{"compound": "pristine cobalt (0001) substrate", "system": "surface Co atom (bonded to 9 Co, and to C and W of the adsorbate; level with the adsorbate-free surface's top heavy atom) beside the adsorbed product of the step W(CO)5* → W(CO)4* + CO* (earlier: W(CO)6 dissociates at its bond to CO), surface coverage 1.19 nm⁻²", "method": "PBEsol ΔSCF on r2SCAN+rVV10 geometries", "remark": "its lab check passed, but had no case like this; the product may have lower forms; about the mean of a spin-split line", "Co 2p3/2 core-level shift with respect to the substrate line [eV]": 0.02}